β-Si3N4(0001) with 6.0 OH and 6.0 NH per nm², carrying the product of O-H* + Mo(PhEt)2 → O-Mo(PhEt)(PhEt·H)*, reaction Mo(PhEt)(PhEt·H)* + H2 → MoH(PhEt)* + PhEt·H2, 1.50 nm² cell, gas at 10 Pa | transition-state theory on rev-vdW-DF2//r2SCAN+rVV10 (remark: not checked against measurements; a higher saddle may lie on the way; a lower path may exist; the reference surface relaxed to a lower form; the slab has a lower form; the surface rearranged as it relaxed; with estimated vibrations) | common logarithm of the net per-site reaction rate in s⁻¹ at 150 °C, competition from other reactions ignored -9.3 | common logarithm of the net per-site reaction rate in s⁻¹ at 250 °C, competition from other reactions ignored -6.9 | common logarithm of the net per-site reaction rate in s⁻¹ at 350 °C, competition from other reactions ignored -5.2 | common logarithm of the net per-site reaction rate in s⁻¹ at 450 °C, competition from other reactions ignored -4.1
clean (0001) surface of ruthenium, reaction [C5H14NSi]* + TiBr4 → Br* + [C5H14NSi]TiBr3* at a full inhibitor layer of (dimethylamino)trimethylsilane (bound by SiMe3(NMe2) → SiC5H14N* + ½ H2; 1.9 per nm²), 1.57 nm² supercell, gas pressure 10 Pa | transition-state theory on rev-vdW-DF2//r2SCAN+rVV10 (remark: not checked against measurements; from a constrained structure, not a true saddle; the adsorbed precursor is ionized, so this holds only at about one per cell; the product can fall back, so it assumes a further step that takes 1 s; the rate leaves out the wait in a deeper state, so may be far too fast; the top may be a constrained point on the way into the layer; with estimated vibrations) | common logarithm of the net per-site reaction rate in s⁻¹ at 250 °C, competition from other reactions ignored -8.1 | common logarithm of the net per-site reaction rate in s⁻¹ at 400 °C, competition from other reactions ignored -9.3 | common logarithm of the net per-site reaction rate in s⁻¹ at 550 °C, competition from other reactions ignored -10.0
amorphous HfO2 with 6.7 OH sites per square nanometer on which Ru(dmbd)(CO)3 has released CO to leave adsorbed Ru(dmbd)(CO)2, reaction Ru(dmbd)(CO)2* + H2 → Ru(dmbd)(CO)2(H2) (which leaves the surface), 1.19 nm² supercell, gas pressure 10 Pa | transition-state theory on ωB97M-V//r2SCAN+rVV10 (remark: not checked against measurements; one patch of a glass that a learned potential made; the precursor's own reaction is doubtful) | common logarithm of the net per-site reaction rate in s⁻¹ at 150 °C, competition from other reactions ignored -3.7 | common logarithm of the net per-site reaction rate in s⁻¹ at 250 °C, competition from other reactions ignored -2.2 | common logarithm of the net per-site reaction rate in s⁻¹ at 350 °C, competition from other reactions ignored -1.2 | common logarithm of the net per-site reaction rate in s⁻¹ at 450 °C, competition from other reactions ignored -0.4
w-CoO(0001) with a bridging OH density of 5.7 × 10¹⁴ cm⁻² (Co native oxide model), reaction Ru(tmm)(CO)3 → C7H5O3Ru* + H* (by C-H scission; Ru(tmm)(CO)3 = tricarbonyl(trimethylenemethane)ruthenium) at a full inhibitor layer of ethanol (bound by EtOH + OH* → C2H5O* + H2O; 5.7 per nm²), 1.40 nm² supercell, gas pressure 10 Pa | transition-state theory on HSE06-D3(BJ)//r2SCAN+rVV10 (remark: not checked against measurements; an unconfirmed saddle; the inhibitors move aside, over an unknown barrier; the product can fall back, so it assumes a further step that takes 1 s; with estimated vibrations) | common logarithm of the net per-site reaction rate in s⁻¹ at 150 °C, competition from other reactions ignored -42.3 | common logarithm of the net per-site reaction rate in s⁻¹ at 250 °C, competition from other reactions ignored -36.8 | common logarithm of the net per-site reaction rate in s⁻¹ at 350 °C, competition from other reactions ignored -33.1